HfWSSe<sub>3</sub> (P3m1, no. 156) | TM (remark: doubtful: it includes the strain energy of another functional's geometry) | formation energy: -0.92 eV per atom
GeBi<sub>4</sub>Te<sub>7</sub> (P-3m1, no. 164), -2% (0001) biaxial strain | r2SCAN+rVV10 | volume: 32.8 Å³ per atom
Pb<sub>3</sub>SSe<sub>2</sub> (C2/m, no. 12) | DFT-r2SCAN | volume: 28.5 Å³ per atom
SrAgGa<sub>3</sub> (Fmm2, no. 42) | SOGGA | volume: 20.6 Å³ per atom
MgAs2 (I4122), +1.8% shear strain between [110] and [001] | DFT-r2SCAN | energy relative to the unstrained cell: 0.663 meV/atom | shear stress: 0.486 GPa
MgCd2Be2Te5 (I-4m2), +2.25% shear strain between [001] and [110] | PET-OMat-S (machine-learned potential) | energy relative to the unstrained cell: 1.024 meV/atom | shear stress: 0.486 GPa
ZrCo<sub>2</sub>As<sub>2</sub> (I4/mmm, no. 139), fixed ZrCo<sub>2</sub>P<sub>2</sub> cell | DFT-PBEsol (remark: without LO-TO splitting) | highest zone-center phonon frequency: 411 cm⁻¹
Cs<sub>4</sub>BeSb<sub>2</sub> (R-3m, no. 166), fixed Cs<sub>4</sub>BeAs<sub>2</sub> cell | r2SCAN0 | computed smallest direct gap: 2.947 eV
BaZnO<sub>2</sub> (P3<sub>1</sub>21, no. 152), uniaxial [0001] strain of -3.6% | DFT-r2SCAN | static dielectric constant: 13.0
ZrMo<sub>5</sub> (P4/mmm, no. 123) | PET-OMat-S (machine-learned potential) | volume: 16.7 Å³ per atom
TiSn<sub>2</sub>Se<sub>6</sub> (C2/m, no. 12) | r2SCAN+D3(BJ) (remark: doubtful: the gap is so narrow that the bands may be crossed or inverted) | computed smallest direct gap: 0.447 eV
Sr<sub>2</sub>BeAs<sub>2</sub> (Cmc2<sub>1</sub>, no. 36), fixed Sr<sub>2</sub>BeP<sub>2</sub> cell | PET-OMat-S (machine-learned potential) (remark: without LO-TO splitting) | highest zone-center phonon frequency: 533 cm⁻¹